RbLaSn2S6 [No. 123]; PBE; N(E) within ~0.2 eV of EF: 0.209 states/eV per atom
Nb2AsP [No. 44], (001) plane strained biaxially by +0.8%; TPSS (remark: doubtful); N(E) within ~0.2 eV of EF: 0.164 states/eV per atom; average electron speed at the Fermi level: 3.186 10⁵ m/s
AuCu6 [No. 166], [0001] axis strained by -1.5%, remaining dimensions unchanged; LDA; N(E) within ~0.2 eV of EF: 0.295 states/eV per atom
InAuSb2 [No. 160]; LDA; N(E) within ~0.2 eV of EF: 0.600 states/eV per atom; average electron speed at the Fermi level: 6.364 10⁵ m/s
Ni2Si [P-62m], at 5 GPa; optB88-vdW; N(E) within ~0.2 eV of EF: 0.374 states/eV per atom
SnGe [F-43m]; PBEsol (remark: doubtful); N(E) within ~0.2 eV of EF: 0.046 states/eV per atom
TaNb2P3 [No. 164]; AM05; N(E) within ~0.2 eV of EF: 0.719 states/eV per atom
Ca2RuTaO6 [I4/m]; r²SCAN; N(E) within ~0.2 eV of EF: 0.272 states/eV per atom; near-EF spin polarization: -99.50 %; maximum site-projected spin moment: 0.613 μ_B